First-principles data

At the a search for hops corrected in HSE06 (with a learned potential, which alone relaxed some or all structures) level, Ca3 Mn8 O16 Sr1 in P1 shows an activation energy for calcium migration by the vacancy mechanism along the most favourable path, calculated with HSE06 of 0.91 eV.